Neutral Va_Na in tetragonal AgNa₂Cl₃ (I4/mmm) (30-atom supercell, elemental reference states) was studied in DFT (PBEsol) (remark: doubtful), where its formation energy equals 3.42 eV.